freestanding anatase (I41/amd) TiO$_2$ (100) slab with 8 cation layers, 2×1 cell, with 4 NH3 taken up on each face per 72 Å² cell by r2SCAN+rVV10 (remark: not checked against measurements) → tensile (+) or compressive (−) surface stress along the cell's 7.55 Å axis 1.18 N/m, surface stress σ$_s$ perpendicular to the 7.55 Å cell vector (negative if compressive) 0.92 N/m, shear surface stress along the 7.55 Å cell edge (absolute value) 0.00 N/m